Calculations on the reaction HfCp(NMe2)3 → Hf(C5H5)(NMe2)2* + NMe2* (opening one of the surface's Si-O bonds; HfCp(NMe2)3 = (cyclopentadienyl)tris(dimethylamido)hafnium) on amorphous SiO2 with 4.1 F per nm² (1.45 nm² cell) with ωB97M-V//r2SCAN+rVV10 (remark: r2SCAN+rVV10 missed its lab check on barriers; one patch of a glass that a learned potential made; the slab has a lower form) yield an activation barrier relative to the adsorbed state of -0.01 eV and a TS energy relative to separated reactants of -1.05 eV.